We ran r2SCAN ΔSCF on r2SCAN+rVV10 geometries on a surface Co atom (bonded to H and 9 Co, and to C of the adsorbate; level with the adsorbate-free surface's top heavy atom) beside the adsorbed product of the step NMe2* → MeN=CH2* + H* (earlier: NMe2 is adsorbed alone) on bare Co(0001) (coverage 1.19 per nm²) (remark: its lab check passed, but had no case like this; its calibration, in a metal, may not carry over; the product may have lower forms; about the mean of a spin-split line) and found that its BE(Co 2p3/2) relative to the Fermi edge with single-line experimental calibration is 778.34 eV. We ran r2SCAN ΔSCF on r2SCAN+rVV10 geometries on a surface Co atom (bonded to 7 Si, and to Cl of the adsorbate; 0.5 Å below the adsorbate-free surface's top heavy atom) beside reacted GaCl3 (split into Cl2Ga (on Co and Si) and Cl (on Co and Si)) on (111)-oriented CoSi₂ with a bare surface ending in the atomic planes Si, Co, Si (areal coverage of 0.91 per square nanometer) (remark: its lab check passed, but had no case like this; its calibration, in a metal, may not carry over; other products may be lower) and found that its BE(Co 2p3/2) relative to the Fermi edge with single-line experimental calibration is 778.32 eV.